DFT results

Q: What does DFT (PBEsol) give for CNbSiSn (space group Cm) (fixed GeSiCSn cell)?
A: The DOS within ~0.4 eV of E_F is 0.470 states/eV per atom.

Q: What does DFT (PBE) give for Co₂NiSi₂Ti (space group Pmc2₁) (uniaxial strain ∥ [100]: -1.5%)?
A: The DOS within ~0.4 eV of E_F is 0.669 states/eV per atom.

Q: What does optB88-vdW give for ordered WTaSe₃.₅Te₀.₅ (space group Pm)?
A: The DOS within ~0.4 eV of E_F is 0.459 states/eV per atom.

Task: estimate the DFT (r2SCAN) result for NW (space group P6₃mc).
Answer: DOS within ~0.4 eV of E_F 0.355 states/eV per atom

Task: estimate the rVV10 result for HfSi₃V₄ (space group I4/mcm).
Answer: DOS within ~0.4 eV of E_F 0.816 states/eV per atom

Q: What does DFT (PBE) give for O₈Ti₃V (space group C2/m) (remark: doubtful)?
A: The DOS within ~0.4 eV of E_F is 0.281 states/eV per atom and the degree of spin polarisation around E_F is 86.90 %.

Task: estimate the DFT (PBEsol) result for C₃MoN₃Ta₅ (space group P3m1) (uniaxial strain ∥ [112̄0]: -1%).
Answer: DOS within ~0.4 eV of E_F 0.339 states/eV per atom, strain energy 2.038 meV/atom and σ (uniaxial, tension positive) -5.770 GPa

Q: What does DFT (PBE) give for Nb₃O₈W (space group P2/m) ((001)-plane biaxial strain: +1%)?
A: The DOS within ~0.4 eV of E_F is 0.471 states/eV per atom, the strain energy is 2.028 meV/atom and the average in-plane stress (tensile positive) is 2.646 GPa.

Task: estimate the DFT (PBEsol) result for ordered Hf₀.₇₅Ti₀.₂₅W₂ (space group R3m) (uniaxial strain ∥ [0001]: +0.8%).
Answer: DOS within ~0.4 eV of E_F 0.478 states/eV per atom, strain energy 0.974 meV/atom and σ (uniaxial, tension positive) 2.279 GPa

Task: estimate the DFT (r2SCAN) result for Al2B4N5P (space group Cm).
Answer: DOS within ~0.4 eV of E_F 0.084 states/eV per atom

Task: estimate the DFT (LDA) result for CaNi₄O₈ (space group R3̄m) ((0001)-plane biaxial strain: -2.4%) (remark: doubtful).
Answer: DOS within ~0.4 eV of E_F 0.526 states/eV per atom and degree of spin polarisation around E_F 37.44 %

Task: estimate the DFT (PBEsol) result for HfZr2Ti3N6 (space group Cm).
Answer: DOS within ~0.4 eV of E_F 0.362 states/eV per atom